DFT results

Formula & Space group & Case & Theory & Remark & Result \\
\hline
anatase (TiO$_{2}$) & - & vanadium substitutional on titanium, net spin 1 μB at charge 0 and 2 μB at charge -1 & HSE & the host also self-traps holes; such energies were too low in their lab check & vertical emission energy for radiative capture of a hole by the defect in charge state -1 2.00 eV \\
rutile-type TiO$_{2}$ with 2 Zn and 4 Ta substituted on the Ti sublattice per 12-formula-unit cell & - & lowest arrangement found, stress-free, space group Cmmm & r2SCAN+rVV10 & not checked against measurements & average length of the bonds to titanium 1.952 Å; shortest bond distance involving titanium 1.885 Å; effective co-ordination number of titanium 5.8; maximum deviation of titanium from its ideal crystallographic position 0.09 Å; average length of the bonds to tantalum 1.975 Å; shortest bond distance involving tantalum 1.910 Å \\
adsorbate-free Pt (111) facet & - & C atom (in C2H5; bonded to 2 H and C, and to Pt of the surface; one of 2 alike) of reacted GaEt3 (split into C2H5Ga (on Pt) and 2 × C2H5 (on Pt)), coverage 0.94 per nm² & r2SCAN on r2SCAN+rVV10 geometries & other products may be lower & Bader atomic charge q(C) in the electronic ground state -0.05 e; net Bader charge of the core-ionized carbon atom, core-hole charge included -1.03 e; Bader electron gain ΔN of the adsorbate in response to core ionization (overestimates the transferred charge) 0.83 \\
free-standing (010) slab of polar orthorhombic (Pca21) HfO$_{2}$ with 6 cation layers & - & polar axis c, 2×1 cell, bare, doped with 2 N for O and 1 O vacancy per 53 Å² cell, dopants in the outermost cation layer at the face with the higher vacuum level before doping & LDA on r2SCAN+rVV10 geometries & the same calculation in r2SCAN+rVV10 missed its lab check; the doped film is only metastable with the dopants in the middle; includes a rearrangement of a face with the dopants in the middle & segregation energy relative to the middle of the film (negative if favorable) -0.128 eV per N \\
α-quartz SiO2 & P3221 & C on O's site next to F on O's site, net spin 1 μB at charge +2 and 0 μB at charge +1, in a metastable form at charge +1 & r²SCAN & one charge is never the lowest (negative U); a lower electronic state was found; the pair isn't bound at some charges; this method missed its lab check & (+/2+) charge transition level above the VBM 1.82 eV; (+/2+) charge transition level below the CBM 4.78 eV \\
Al(CH$_{3}$)$_{2}$* + CoCl$_{2}$* → Al(CH$_{3}$)$_{2}$Cl* + CoCl* on Co(0001) & - & - & harmonic transition-state theory on optB88-vdW//rev-vdW-DF2 & the same calculation in rev-vdW-DF2 missed its lab check on barriers; the path may rise further; only an estimate, as no saddle converged; a reactant or product has no intact minimum; further bonds break past the saddle & log10 of the forward rate constant in s⁻¹ at 200 °C, per site at unit coverages 9.9; log10 of the forward rate constant in s⁻¹ at 300 °C, per site at unit coverages 10.3; log10 of the forward rate constant in s⁻¹ at 400 °C, per site at unit coverages 10.7 \\
nonpolar Pbcn phase of ZrO$_{2}$ with 3.12% cation-site Sc and 1.56% anion-site Cl substitution & - & stress-free, one quasi-random Zr31ScO63Cl cell & r2SCAN+rVV10 & - & average Bader charge of Sc 2.12 e; average Bader charge of Zr 2.70 e; average Bader charge of Cl -0.71 e; average Bader charge of O -1.35 e \\
rutile SnO2 & P42/mnm & Fe on Sn's site, net spin 4 μB at charge 0 and 5 μB at charge -1 & HSE & such values missed their lab check & ΔE$_{rel}$ at q = 0, initial geometry q = -1 0.83 eV; HR factor, q = 0, starting at the q = -1 geometry 16; ħΩ (charge 0, 0/-1 configuration coordinate) 44 meV; ΔE$_{rel}$ at q = -1, initial geometry q = 0 1.05 eV; HR factor, q = -1, starting at the q = 0 geometry 20; ħΩ (charge -1, 0/-1 configuration coordinate) 48 meV \\
MFM capacitor at V = 0 (film: Pca21 HfO$_{2}$ (111), both electrodes: Ru (0001)) & - & 6 cation planes thick, hcp Ru strained to fit the film, abrupt single-domain model, polarization counted from cubic fluorite, polarized from bottom to top, with one O vacancy just under cation plane 3 from the bottom (by its place in the cubic fluorite), on a site that is fourfold in the bulk, one per 45 Å², neutral cell & r2SCAN+rVV10 & not checked against measurements & ΔE$_{vac}$ (ref. O$_{2}$, 0 K, uncorrected) 6.74 eV; excess Bader electron count due to the defect, summed over the bottom electrode's own atoms 0.03; excess Bader electron count due to the defect, summed over the top electrode's own atoms 0.02 \\
polar o-phase ZrO$_{2}$ (Pca21, No. 29) with anion-site fractions of 1.56% N and 1.56% Cl & - & stress-free, Zr32O62NCl cell, single domain, axis 1 the long one and 3 along the polarization as counted from fluorite & LDA & not checked against measurements & piezoelectric coefficient e$_{33}$ -1.73 C/m²; piezoelectric coefficient e$_{31}$ -1.23 C/m²; piezoelectric coefficient e$_{32}$ -1.71 C/m²; piezoelectric coefficient e$_{15}$ -0.20 C/m²; piezoelectric coefficient e$_{24}$ 0.74 C/m² \\
PtAl2 & Fm-3m & randomly placed Pt atoms on Al sites, 5.8 per 100 lattice sites, or 9% of the Al sites & r2SCAN on PBEsol geometries & - & N(E$_{F}$) 0.39 states/(eV atom) \\
sinoite (Si$_{2}$N$_{2}$O) & - & carbon-nitrogen pair (C$_\text{N}$–N$_\text{O}$), charge +1, spin 1/2, about C1 symmetry, nucleus: Si with 3 N at 1.65 to 1.71 Å and 1 C at 1.83 Å, 1.71 Å from the atom with the most spin & HSE & the isotropic part lacks core polarization & ²⁹Si HFC A$_{xx}$ (principal value of smallest magnitude) -0.92 MHz; ²⁹Si A-tensor principal component of second-largest magnitude 21.5 MHz; largest-magnitude principal value of the ²⁹Si hyperfine tensor 22.8 MHz \\
entrance complex for the Ga(C$_{2}$H$_{4}$)(C$_{2}$H$_{5}$)$_{2}$ + NH$_{3}$ abstraction channel of the gas-phase Ga(C$_{2}$H$_{5}$)$_{3}$ + NH$_{2}$ reaction & - & doublet & ωB97X-D3(BJ) & - & scissile C–H bond distance 1.10 Å; Mayer bond order of the reaction's scissile C–H bond 0.96; N–H distance (bond formed in the reaction) 3.10 Å; Mayer bond order for the nitrogen–hydrogen bond established in the course of the reaction 0.00 \\
amorphous W$_{39}$Si$_{23}$N$_{38}$ with one W atom replaced by Mg & - & mean over sites & r²SCAN & a learned potential made the glass & Bader charge of Mg 1.65 e; volume assigned to magnesium by Bader partitioning of the charge density 5.3 Å^3; on-site magnetic moment of Mg 0 Bohr magnetons; minimum interatomic distance to Mg 2.08 Å \\
wurtzite Al0.67Sc0.33N with As on 4.17% of the anion sites & - & stress-free, one quasi-random Al32Sc16N46As2 cell, uniform polarization reversal through the layered hexagonal structure & GGA-PBEsol & the same calculation in r2SCAN+rVV10 missed its lab check; real films switch at far lower fields & homogeneous-switching coercive field from the path's steepest slope, forward 25.2 MV/cm; intrinsic E$_{c}$ from the steepest slope of the path (backward) 24.9 MV/cm \\
non-crystalline In–Ga–Zn oxide with [In]:[Ga]:[Zn] = 4:1:1 & - & O atom (bonded to 1 In, 1 Ga and 2 Zn; 2.53 Å from the defect) at interstitial H (charge -1; as H on metal; nearest metals Ga at 1.6 Å, Zn at 1.8 Å, In at 2.5 Å, Zn at 2.7 Å and Ga at 3.1 Å) & r²SCAN & not checked against measurements; a learned potential made the glass; usually not the lowest form at this charge; includes a lasting rearrangement of the glass; without the cell's charged background, about 0.2 eV higher per unit of positive charge; with the core hole its sign may differ & initial-state O 1s core-level shift (CLS) from the mean O binding energy in the defect-free film -0.14 eV; O 1s binding energy shift without final-state effects, relative to the same atom in the absence of the defect -0.06 eV \\
single N atom on free-standing graphene, V6 pore, 6 rim C–H terminations (one H per rim atom) & - & - & r2SCAN+rVV10 & bonds of the sheet break open & zero-point correction to the translocation barrier relative to the initial adsorption site -0.01 eV \\
bare θ-TaN(0001), ending in Ta & - & ordered monolayer of the carboxylic acid C11H5F17O2 (R-COOH → RCOO* + ½ H2, R = 1H,1H,2H,2H-perfluorodecyl) & optB88-vdW on rev-vdW-DF2 geometries & this kind of calculation missed its lab check; at one density or more, a carboxylate has bent over, and binds through its carbon too & packing density with the lowest energy per molecule among 2.69, 3.36 and 3.84 3.36 molecules/nm² \\
Au & Fm-3m & dissolved Si & RPBE on r2SCAN geometries & the same calculation in r2SCAN missed its lab check on differences between solutes; this route is in doubt & activation energy for vacancy-mediated diffusion at equilibrium, referenced to the most stable site 0.18 eV \\
non-crystalline In–Ga–Zn oxide with [In]:[Ga]:[Zn] = 5:1:6 & - & O atom (bonded to 2 In and 2 Zn; 3.15 Å from the defect) at an O vacancy (charge +2; the missing O was bonded to 4 Zn; nearest metals Zn at 2.0 Å, Zn at 2.1 Å, Zn at 2.1 Å, Zn at 2.3 Å and Ga at 3.3 Å) & LAK on r2SCAN geometries & such values missed their lab check; a learned potential made the glass & ¹⁷O quadrupolar coupling constant C_Q -1.65 MHz \\
clean GaP(001)-2×4 with mixed dimers & - & reaction Zn(C2H5)2(g) → ZnC2H5* + C2H5* (dissociative adsorption; ZnC2H5 goes to the P atom and C2H5 to the Ga atom) at the two atoms of one dimer (bare Ga and bare P), 2.36 nm² cell & r2SCAN+rVV10 & - & ZPE correction to E$_{ads}$ (before reaction) -0.01 eV; ZPE(product) − ZPE(separated reactants) 0.02 eV \\
amorphous indium gallium oxide (1:5 In:Ga) with one O replaced by N & - & mean over 4 sites with 3 Ga around the defect's anion, Fermi level at the conduction band minimum, against ½N2 and ½O2 & HSE & a learned potential made the glass; not checked against measurements, and a related check on crystals missed & energy of formation for charge state -1 3.68 eV \\
decomposition of surface-bound SiHF$_{2}$ to surface-bound SiF$_{2}$ and hydrogen adatom on Ir(100) & - & - & rev-vdW-DF2 & not checked against measurements & reaction energy E$_{rxn}$, non-interacting separate adsorbates -1.27 eV \\
Pd$_{2}$Al$_{3}$ & P$\bar{3}$m1 & unsupported 2.06-nm-thick nanosheet with (0001) faces, made, 20 atomic layers, both faces Al-terminated and cut 1.02 Å above the next Pd layer & RPBE on rescaled r2SCAN geometries & - & N(E$_{F}$) 0.212 states/(eV atom) \\
parallel heterobilayer of MgCl$_{2}$ on HfS$_{2}$ with AbC BcA stacking & - & sites lettered from the bottom, anions in capitals, strained to a common lattice & r2SCAN+rVV10 & not checked against measurements & VB edge position at Γ relative to E$_{vac}$ on the upper side -6.653 eV; fraction of the VBM probability density in layer 1 from the bottom 100 %; fraction of the VBM probability density in layer 2 from the bottom 0.00 %; E$_{C}$(M) − E$_{vac}$,top -5.060 eV; layer 1 contribution to the CBM (layers counted from the bottom) 100 %; layer 2 contribution to the CBM (layers counted from the bottom) 0.00 % \\
the reaction BH3* → BH2* + H* on Mo(321) precovered with 10.8 F per nm² & - & 1.11 nm² cell & harmonic transition-state theory on optB88-vdW//rev-vdW-DF2 & the same calculation in rev-vdW-DF2 missed its lab check on clean surfaces' barriers; the layer rearranges into a higher form than its reference, and a lower one may exist & log10(k$_{f}$/s⁻¹) at 200 °C 10.2; log10(k$_{f}$/s⁻¹) at 300 °C 10.7; log10(k$_{f}$/s⁻¹) at 400 °C 11.1 \\
reaction Rh(acac)2* → Rh(acac)* + acac* on Al/Rh-terminated RhAl(110) & - & acac: acetylacetonate & harmonic transition-state theory on rev-vdW-DF2 & this method missed its lab check on barriers; the barrier may be too low, as DFT didn't follow the whole path; the barrier may be far too high, as the path may not begin at the reactant's lowest pose & log10(k$_{f}$/s⁻¹) at 200 °C 4.7; log10(k$_{f}$/s⁻¹) at 300 °C 6.6; log10(k$_{f}$/s⁻¹) at 400 °C 8.0; log10 of the reverse rate coefficient in s⁻¹ per surface site at 300 °C, for unit coverages of the reacting species 1.7 \\
InGaZnO4 & P2/m & interstitial F next to interstitial F, with its cations ordered, net spin 0 μB at charge 0 and 1 μB at charge -1, in a metastable form at charge 0 & HISS & it has rearranged away from the named sites; one charge is never the lowest (negative U); this method missed its lab check & acceptor ionization energy (-/0) 2.10 eV; (-/0) charge transition level below the CBM 1.94 eV \\
adsorbed MoO$_{2}$Br$_{2}$ on the Si-terminated tetragonal-phase MoSi$_{2}$(112) slab with a preadsorbed CH$_{3}$ coverage of 6.5 nm⁻² & - & 1.24 nm² cell & rev-vdW-DF2 & the layer has a lower arrangement that the search missed; may include a further rebuilding of the surface; a rough estimate, and no saddle; the path's top lies elsewhere & energy cost of forcing the molecule through the layer, with respect to the gas 0.26 eV \\
homogeneous gas-phase protolytic reaction between IrF$_{5}$I and HI producing IrF$_{4}$I$_{2}$ and HF & - & - & PBE0-D3(BJ)//ωB97X-D3(BJ) & the same calculation in ωB97M-V missed its lab check on activation energies; strong spin-orbit coupling is left out & relative enthalpy of the transition state at 298 K, quartet path, step 1/2, versus separated reactants 7.3 kJ mol⁻¹ \\
BN in the cubic F-43m structure with 6.25% of the N atoms replaced by Se (5.3×10²¹ cm⁻³) & - & periodic array of neutral dopants, at the undoped r2SCAN lattice, no spin-orbit coupling & LAK on r2SCAN geometries & not checked against measurements & change in VBM energy due to doping, with the host atom cores as reference 0.333 eV; valence-band-edge spectral weight after doping 83 %; selenium character of the valence band edge 16 %; CBM shift upon doping, with host-core alignment -0.476 eV; Bloch spectral weight of the CB edge 97 %; selenium character of the conduction band edge 11 % \\
amorphous Ga-Zn oxide (Ga:Zn = 5:1) & - & Ga atom (neighbours O at 1.79, 1.81, 1.84 and 1.88 Å; nearest metal Ga at 2.71 Å), defect-free, quenched sample 8 & HSE06 ΔSCF on r2SCAN geometries & not checked against measurements; a learned potential made the glass & E$_{B}$(Ga 2p) − ⟨E$_{B}$(Ga 2p, defect-free film)⟩ -0.38 eV \\